A nanosheet of Nb3HfS8 was studied in DFT-PBE (remark: doubtful: the cell and its end members may not have kept one structure), where its mixing energy relative to isostructural HfS2 and NbS2 sheets equals 34.15 meV/atom.